DFT results

BiSn3Ni3(010) surface (Cm), 10.2 Å thick by r2SCAN+rVV10 → density of states within about 0.2 eV of the Fermi level 0.554 states/eV per atom
Rh3Hf (Pm-3m) by PBE → density of states within about 0.2 eV of the Fermi level 0.905 states/eV per atom, mean Fermi velocity 4.199 10⁵ m/s
Ni2CaSi(10-10) surface (P63/mmc), 6.8 Å thick by LDA → density of states within about 0.2 eV of the Fermi level 0.731 states/eV per atom
TaNbN2 (Imm2), (100) surface, 8.8 Å film by PBEsol → density of states within about 0.2 eV of the Fermi level 0.528 states/eV per atom